First-principles data

BaGeS2 in P2_1/c, no. 14 by r²SCAN+rVV10 -> electron mass (along c) 0.74 m_e, electron mass (along b) 1.2 m_e, electron mass (normal to the bc plane) 3.1 m_e
Zn2(O2)F4 in C2/m by r²SCAN+rVV10 -> electron mass (along a) 3.0 m_e, electron mass (along b) 6.8 m_e
DyHBr2 in R3m, no. 160 by r²SCAN+rVV10 -> electron mass (in the ab plane) 1.4 m_e, electron mass (along c) 0.77 m_e
Mg2CdO3 in Cc by r2SCAN meta-GGA -> electron mass (at 2° from the normal to the bc plane) 0.32 m_e, electron mass (across that direction) 0.33 m_e